Calculated properties

Crystal & Space group & Case & Method & Result \\
\hline
Tl$_6$SCl$_4$ & P4/mnc & - & r2SCAN+rVV10 & Tl phonon band center 46 1/cm; S phonon band center 190 1/cm; Cl phonon band center 108 1/cm \\
PtAu$_2$F$_6$ & P2$_1$/c & p-type transport & HSE06 + spin-orbit coupling & thermoelectric power at 900 K and a carrier density of 1e+18 cm⁻³ 792 μV K⁻¹; thermoelectric power at 900 K and a carrier density of 1e+19 cm⁻³ 599 μV K⁻¹; thermoelectric power at 900 K and a carrier density of 1e+20 cm⁻³ 401 μV K⁻¹; thermoelectric power at 900 K and a carrier density of 1e+21 cm⁻³ 202 μV K⁻¹ \\